Simulation summary

At the r2SCAN level, MgSrH₄ [No. 36] shows a m_e* (DOS) of 1.6 m0, a CB effective density of states at 300 K of 5e+19 cm⁻³, an energy offset of the second conduction band from the first of 0.50 eV, a hole eff. mass of 0.91 m0, a m_h* (DOS) of 0.88 m0 and an effective density of states in the valence band at 300 K of 2.1e+19 cm⁻³.